First-principles data

| compound | space group | functional | remark | net magnetization [μB/atom] |
|---|---|---|---|---|
| LaScO3 | R3c | PBE0 | - | 0.00 |
| rhombohedral PtMgH2 | R-3m, No. 166 | DFT (r2SCAN) | - | 0.00 |
| orthorhombic CoMnW2B2 | Pmn21, No. 31 | DFT (r2SCAN) | - | 0.00 |
| rhombohedral Ni3CoSi8 | R-3m, No. 166 | DFT (r2SCAN) | - | 0.00 |
| CsSn3SiB7N7F11 | P1 | hybrid DFT (HSE06) | - | 0.00 |
| tetragonal NiLiGe | P4/nmm, No. 129 | DFT-PBEsol | - | 0.00 |
| hexagonal Os3Sc3Ge2B | P-6, No. 174 | DFT (r2SCAN) | - | 0.00 |
| orthorhombic Al2Ni2AgCs5O10 | Fmm2, No. 42 | r2SCAN+U | the magnetic order is undecided | 0.10 |